DFT results

compound, symmetry, method, hole-band spin splitting [meV], valence-band spin-splitting strength α_v [eV Å], conduction-electron spin splitting [meV], conduction-band spin-splitting coefficient α [eV Å]
Ba2AuP, "R3m, no. 160", r2SCAN with spin–orbit coupling, 26, 0.22, 42, 0.50